DFT results

Crystal	Functional	Remark	Result
a-Si-H (31 at.% H, balance Si, 1.891 g/cm3)	r²SCAN+rVV10	a learned potential made the glass	c_v (harmonic, 500 K) 1.02 J g⁻¹ K⁻¹; c_v (harmonic, 600 K) 1.07 J g⁻¹ K⁻¹
a-P₀.₁₄Se₀.₈₆	r²SCAN+rVV10	a learned potential made the glass	c_v (harmonic, 100 K) 0.235 J g⁻¹ K⁻¹; c_v (harmonic, 150 K) 0.278 J g⁻¹ K⁻¹; c_v (harmonic, 200 K) 0.302 J g⁻¹ K⁻¹; c_v (harmonic, 250 K) 0.315 J g⁻¹ K⁻¹; c_v (harmonic, 300 K) 0.323 J g⁻¹ K⁻¹; c_v (harmonic, 400 K) 0.332 J g⁻¹ K⁻¹
a-Hf₀.₇₅Mg₀.₂₅O₁.₇₅	r²SCAN+rVV10	a learned potential made the glass	c_v (harmonic, 100 K) 0.124 J g⁻¹ K⁻¹; c_v (harmonic, 150 K) 0.189 J g⁻¹ K⁻¹; c_v (harmonic, 200 K) 0.241 J g⁻¹ K⁻¹; c_v (harmonic, 250 K) 0.280 J g⁻¹ K⁻¹; c_v (harmonic, 300 K) 0.308 J g⁻¹ K⁻¹; c_v (harmonic, 400 K) 0.344 J g⁻¹ K⁻¹
Fe₀.₆₇B₀.₁₇P₀.₁₆ metallic glass	r2SCAN	a learned potential made the glass	c_v (harmonic, 100 K) 0.241 J g⁻¹ K⁻¹; c_v (harmonic, 150 K) 0.347 J g⁻¹ K⁻¹; c_v (harmonic, 200 K) 0.413 J g⁻¹ K⁻¹; c_v (harmonic, 250 K) 0.454 J g⁻¹ K⁻¹; c_v (harmonic, 300 K) 0.481 J g⁻¹ K⁻¹; c_v (harmonic, 400 K) 0.513 J g⁻¹ K⁻¹
a-Li₂O–B₂O₃ (24.7 mol% Li₂O, 75.3 mol% B₂O₃)	r²SCAN+rVV10	a learned potential made the glass	c_v (harmonic, 100 K) 0.341 J g⁻¹ K⁻¹; c_v (harmonic, 150 K) 0.535 J g⁻¹ K⁻¹; c_v (harmonic, 200 K) 0.711 J g⁻¹ K⁻¹; c_v (harmonic, 250 K) 0.866 J g⁻¹ K⁻¹; c_v (harmonic, 300 K) 1.00 J g⁻¹ K⁻¹; c_v (harmonic, 400 K) 1.21 J g⁻¹ K⁻¹
amorphous Zr92La8 oxynitride with 12% N	r²SCAN+rVV10	a learned potential made the glass	c_v (harmonic, 500 K) 0.515 J g⁻¹ K⁻¹; c_v (harmonic, 600 K) 0.531 J g⁻¹ K⁻¹
a-B–C (50 at.% B and 50 at.% C, 2.099 g/cm3)	r²SCAN+rVV10	a learned potential made the glass	c_v (harmonic, 100 K) 0.169 J g⁻¹ K⁻¹; c_v (harmonic, 150 K) 0.363 J g⁻¹ K⁻¹; c_v (harmonic, 200 K) 0.579 J g⁻¹ K⁻¹; c_v (harmonic, 250 K) 0.788 J g⁻¹ K⁻¹; c_v (harmonic, 300 K) 0.979 J g⁻¹ K⁻¹; c_v (harmonic, 400 K) 1.29 J g⁻¹ K⁻¹
amorphous Zn28Ga27In23Sn22 oxide	r²SCAN+rVV10	a learned potential made the glass	c_v (harmonic, 500 K) 0.490 J g⁻¹ K⁻¹; c_v (harmonic, 600 K) 0.505 J g⁻¹ K⁻¹
a-Al₀.₅₂B₀.₃₅P₀.₁₃O₁.₆₃	r²SCAN+rVV10	a learned potential made the glass	c_v (harmonic, 500 K) 1.06 J g⁻¹ K⁻¹; c_v (harmonic, 600 K) 1.13 J g⁻¹ K⁻¹
amorphous zirconium hafnium barium oxynitride (Hf/(Zr+Hf+Ba) = 0.38, Ba/(Zr+Hf+Ba) = 0.08, N/(N+O) = 0.5)	r²SCAN+rVV10	a learned potential made the glass	c_v (harmonic, 500 K) 0.376 J g⁻¹ K⁻¹; c_v (harmonic, 600 K) 0.388 J g⁻¹ K⁻¹
a-In₀.₆₁Zn₀.₂₄W₀.₁₅O₁.₆₀₅	r²SCAN+rVV10	a learned potential made the glass	c_v (harmonic, 100 K) 0.172 J g⁻¹ K⁻¹; c_v (harmonic, 150 K) 0.244 J g⁻¹ K⁻¹; c_v (harmonic, 200 K) 0.298 J g⁻¹ K⁻¹; c_v (harmonic, 250 K) 0.337 J g⁻¹ K⁻¹; c_v (harmonic, 300 K) 0.366 J g⁻¹ K⁻¹; c_v (harmonic, 400 K) 0.402 J g⁻¹ K⁻¹
amorphous Si92B8 oxynitride with 60% N	r²SCAN+rVV10	a learned potential made the glass	c_v (harmonic, 100 K) 0.193 J g⁻¹ K⁻¹; c_v (harmonic, 150 K) 0.345 J g⁻¹ K⁻¹; c_v (harmonic, 200 K) 0.484 J g⁻¹ K⁻¹; c_v (harmonic, 250 K) 0.606 J g⁻¹ K⁻¹; c_v (harmonic, 300 K) 0.710 J g⁻¹ K⁻¹; c_v (harmonic, 400 K) 0.869 J g⁻¹ K⁻¹